First-principles data

transition-state theory on ωB97M-V//r2SCAN+rVV10 gives pentakis(dimethylamido)tantalum adsorbed on a full inhibitor layer of acetic acid (bound by AcOH + OH* → C2H3O2* + H2O; 3.4 per nm²), less one molecule per cell, on amorphous SiO2 surface with an OH density of 4.1 nm⁻² (supercell area of 1.45 nm²) (remark: not checked against measurements; one patch of a glass that a learned potential made; the slab has a lower form; with estimated vibrations) a Arrhenius activation energy of molecular desorption (250 °C) of 0.79 eV, a log10 of the rate constant of molecular desorption in s⁻¹ (150 °C) of 10.2 and a log10 of the rate constant of molecular desorption in s⁻¹ (250 °C) of 12.0.